First-principles data

When Bi<sub>3</sub>WO<sub>7</sub> (C2, No. 5) is calculated with r2SCAN+rVV10, the average volume per atom is 15 Å3/atom. When SrLa2O4 (Fd-3m) is calculated with r²SCAN, the calculated density is 5.19 g/cc, the formation energy ΔE<sub>cp</sub> relative to the most competing phases is 72 meV/atom and the atomization energy per atom is 6.41 eV atom⁻¹. We ran r²SCAN on Pd in dilute solid solution in α-Zr<sub>5</sub>Si<sub>4</sub> and found that its solution energy of Pd is -0.03 eV, its solution energy of Pd at the solubility limit is 1.14 eV and its ΔV per Pd atom is -8.5 Å3. We ran r2SCAN+U on Dy<sub>2</sub>FeAsO<sub>7</sub> (Imma, No. 74) and found that its enthalpy of formation is -2.8 eV atom⁻¹. When LiGeAsTe (Pca21) is calculated with r²SCAN, the computed energy band gap is 1.2 eV. We ran r²SCAN on FeNi<sub>12</sub>Sn<sub>3</sub> (P4/mmm, No. 123) (remark: the magnetic order is undecided) and found that its maximum atomic magnetic moment μ<sub>max</sub> is 3.24 Bohr magnetons, its net magnetization is 0.37 T, its spin polarization ratio at the Fermi energy (absolute value) is 33 % and its lowest energy among non-FM spin configurations, referenced to FM is 1 meV per magnetic atom. When Zr<sub>3</sub>TiN<sub>4</sub> (R-3m, No. 166) is calculated with r²SCAN, the average volume per atom is 11 Å3/atom. When a (100) slab of FePdSb<sub>6</sub> (Pn-3, No. 201) (slab: large) is calculated with the study of adsorption in HSE06 (starting from r2SCAN+rVV10's structures), the energy of adsorption of NH<sub>3</sub> from the Heyd–Scuseria–Ernzerhof (HSE06) functional is -1.21 eV. We ran HSE on Cd<sub>5</sub>Al<sub>2</sub>Te<sub>8</sub> (I-4m2, No. 119) and found that its computed smallest valence-to-conduction band separation at the same k-point is 1.98 eV. We ran r²SCAN on the point defect V<sub>Sn</sub><sup>0</sup> in Ca<sub>3</sub>Rh<sub>4</sub>Sn<sub>4</sub> (I-43m, No. 217) and found that its vacancy-induced change in total magnetic moment is 0.00 Bohr magnetons. When NaAsF6 (Fm-3m) is calculated with r2SCAN+rVV10, the enthalpy of formation is -2.6 eV atom⁻¹. When the (10-10) surface of Ti3VGa2N2 (P3m1) is calculated with r²SCAN, the γ<sub>surf</sub> is 1.7 J/m2. When Bi6WO12 (R-3) is calculated with r2SCAN+rVV10, the elongation of the equilibrium crystal habit is 1.42, the equilibrium crystal shape (ECS) flatness is 1, the Wulff area fraction of the main facet family is 33 %, the Wulff-shape surface energy Σγ_hkl A<sub>hkl</sub>/ΣA_hkl is 0.528 J/m2, the 5 nm particle formation energy is -1.528 eV atom⁻¹ and the sphericity of the Wulff shape is 0.92. We ran G0W0@r2SCAN on TiSn<sub>2</sub>O<sub>6</sub> (P4<sub>2</sub>/mnm, No. 136) and found that its computed QP gap at the G0W0 level is 3.94 eV. When Heusler Ru2MnSi (Fm-3m) is calculated with r²SCAN, the enthalpy of formation is -0.6 eV atom⁻¹. We ran band alignment in G0W0 (on r2SCAN's bands) on a (110) slab of Zn<sub>4</sub>SeS<sub>3</sub> (P-43m, No. 215) and found that its ionization energy (G0W0) is 7.20 eV. When a (11-23) slab of Ca<sub>2</sub>Fe<sub>2</sub>Ni<sub>15</sub> (R-3m, No. 166) is calculated with r²SCAN, the γ<sub>surf</sub> is 1.9 J/m2. When TiVCu<sub>2</sub> (P4/nmm, No. 129) is calculated with r²SCAN, the net spin moment is 0.0 μB/atom. We ran RPBE on a (101) slab of Ti<sub>4</sub>Nb<sub>3</sub>Al<sub>9</sub> (P4/mmm, No. 123) and found that its E<sub>ad</sub> of N using RPBE is -1.66 eV. When KPb<sub>2</sub>(CO<sub>3</sub>)<sub>2</sub>F (P6<sub>3</sub>/mmc, No. 194) is calculated with r2SCAN+rVV10, the modulus of rigidity (G) is 24 GPa and the modulus of elasticity is 63 GPa. We ran r²SCAN on Zr<sub>10</sub>Al<sub>3</sub>Sb<sub>3</sub> (P-62m, No. 189) and found that its enthalpy of formation is -0.7 eV atom⁻¹. When ZrFeAl (Amm2, No. 38) is calculated with r2SCAN, harmonic, the min ω<sub>opt</sub>(Γ) (r2SCAN, < 0 if imaginary) is 102 1/cm, the highest Γ-point phonon frequency without LO-TO splitting (r2SCAN) is 463 1/cm, the lowest wavenumber of the cell-doubling phonons calculated with r2SCAN (negative if imaginary) is 57 1/cm, the wavenumber of the largest imaginary mode at the r²SCAN level (written as negative, 0 if absent) is 0 1/cm, the highest frequency in the r²SCAN phonon dispersion is 464 1/cm and the r2SCAN phonon frequency averaged over all modes is 211 1/cm. We ran DD-RSH-CAM, as a correction to r2SCAN on the (110) surface of Y3GaO6 (Cmc21) and found that its E<sub>vac</sub> − E<sub>VBM</sub> (DD-RSH-CAM) is 7.11 eV and its EA (DD-RSH-CAM) is 0.30 eV. We ran a fit to the RPA's screening (on r2SCAN's bands) on 1T-SnSe2 (P-3m1) and found that its reciprocal screening length is 1.22 Å⁻¹. When ZrNb<sub>3</sub>C<sub>4</sub> (R-3m, No. 166) is calculated with r2SCAN+rVV10, the mean linear thermal expansion coefficient at 300 K within the full quasi-harmonic approximation (r2SCAN) is 6.8 ppm/°C and the fraction of the positive contribution to thermal expansion canceled by modes with negative Grüneisen parameters at 300 K (r2SCAN) is 0.00 %. When the point defect In<sub>Cd</sub> in Cd<sub>2</sub>SnSiP<sub>4</sub> (I-4, No. 82) is calculated with a hydrogen-like model (on r2SCAN's band mass) (remark: a hydrogen-like estimate), the HSE06 donor ionization energy is 0.01 eV and the min(E<sub>T</sub> − E<sub>V</sub>, E<sub>C</sub> − E<sub>T</sub>) for the deepest defect level in HSE06 is 0.01 eV. We ran r2SCAN+rVV10 on LaP<sub>3</sub>O<sub>9</sub> (lanthanum polyphosphate) (C222<sub>1</sub>, No. 20) and found that its calculated density is 3.48 g/cc, its formation energy ΔE<sub>cp</sub> relative to the most competing phases is -2 meV/atom and its atomization energy per atom is 5.88 eV atom⁻¹. In the lab, LaP3O9 (amorphous) shows a density of 3.26 g/cm³ (melt-quenched glass). When BaLu<sub>2</sub>O<sub>4</sub> (Pnma, No. 62) is calculated with HSE, the net spin moment is 0.0 μB/atom. We ran r²SCAN on the point defect V<sub>Zn</sub><sup>0</sup> in CaAu<sub>10</sub>Zn<sub>2</sub> (Fmmm, No. 69) and found that its vacancy-induced change in total magnetic moment is 0.00 Bohr magnetons. We ran r²SCAN on Y<sub>24</sub>AgAl<sub>7</sub>O<sub>48</sub> (Cm, No. 8) (remark: the magnetic order is undecided) and found that its net spin moment is 0.0 μB/atom. When Ti<sub>5</sub>CuSb<sub>3</sub> (P6<sub>3</sub>/mcm, No. 193) is calculated with r2SCAN+rVV10, the modulus of rigidity (G) is 80 GPa and the modulus of elasticity is 199 GPa. We ran derived from HSE06, and from the study of self-trapping (r2SCAN+rVV10, with the carrier's self-interaction removed), with any spin-orbit correction on Sr<sub>3</sub>Ge<sub>2</sub>O<sub>7</sub> (P2<sub>1</sub>/c, No. 14) and found that its computed bandgap with any SOC correction, minus the depth of the hole polaron level is 3.25 eV.